Simulation summary

Within r2SCAN+U, FeV3(PO4)6 (R3) is found to have a total magnetic moment per atom of 0.1 μ_B/atom.
Within r2SCAN, tetragonal Al4Ni3Fe (P4/mmm, No. 123) is found to have a total magnetic moment per atom of 0.0 μ_B/atom.
Within r2SCAN+U, orthorhombic Cr2O9P2 (Pnma, No. 62) is found to have a total magnetic moment per atom of 0.3 μ_B/atom.
Within r2SCAN+rVV10, rhombohedral TlGdPo2 (R-3m, No. 166) is found to have a total magnetic moment per atom of 0.0 μ_B/atom.
Within r2SCAN, cubic AgCo4Sc (F-43m, No. 216) is found to have a total magnetic moment per atom of 1.0 μ_B/atom.
tetragonal MnTl2GeTe4 (I-42m, No. 121) was studied in r2SCAN+rVV10, where its total magnetic moment per atom equals 0.0 μ_B/atom.
Within r2SCAN+U, monoclinic Np2AcO8 (Cm, No. 8) is found to have a total magnetic moment per atom of 0.1 μ_B/atom.
tetragonal ULaO2Cl2 (P4mm, No. 99) was studied in r2SCAN+U, where its total magnetic moment per atom equals 0.0 μ_B/atom.
Within r2SCAN+rVV10, triclinic C9H12CuN4O4 (P-1, No. 2) is found to have a total magnetic moment per atom of 0.0 μ_B/atom.
Within r2SCAN+U, monoclinic UKBr5 (C2/c, No. 15) is found to have a total magnetic moment per atom of 0.0 μ_B/atom.
Within r2SCAN, orthorhombic PtNi5Co2 (Immm, No. 71) is found to have a total magnetic moment per atom of 1.0 μ_B/atom.
Within r2SCAN+U, Sr3MnFeO7 (I4mm) is found to have a total magnetic moment per atom of 0.3 μ_B/atom.
Within r2SCAN, tetragonal Co4TaSc3 (P4/mmm, No. 123) is found to have a total magnetic moment per atom of 0.3 μ_B/atom.
Within r2SCAN, cubic SnCuRhMn (F-43m, No. 216) is found to have a total magnetic moment per atom of 1.0 μ_B/atom.
tetragonal Sc4Y15La (P4/mmm, No. 123) was studied in r2SCAN, where its total magnetic moment per atom equals 0.0 μ_B/atom.
orthorhombic PtCuY2Ba2O8 (Pnma, No. 62) was studied in r2SCAN+U, where its total magnetic moment per atom equals 0.0 μ_B/atom.
Ni5Pd (Cmmm) was studied in r2SCAN, where its total magnetic moment per atom equals 0.7 μ_B/atom.
monoclinic InCuCsCl6 (C2, No. 5) was studied in r2SCAN+rVV10, where its total magnetic moment per atom equals 0.1 μ_B/atom.
monoclinic TcTiLi4O6 (C2, No. 5) was studied in r2SCAN, where its total magnetic moment per atom equals 0.0 μ_B/atom.
Within r2SCAN, monoclinic Ir3SrBa4O12 (C2/m, No. 12) is found to have a total magnetic moment per atom of 0.0 μ_B/atom.
monoclinic Mn3OF5 (C2/m, No. 12) was studied in r2SCAN+U, where its total magnetic moment per atom equals 1.6 μ_B/atom.
Nb2V3As2 (C2/m) was studied in r2SCAN, where its total magnetic moment per atom equals 0.1 μ_B/atom.
Within r2SCAN, tetragonal Cu2LaRbF8 (I422, No. 97) is found to have a total magnetic moment per atom of 0.0 μ_B/atom.
triclinic WVTi (P-1, No. 2) was studied in r2SCAN, where its total magnetic moment per atom equals 0.0 μ_B/atom.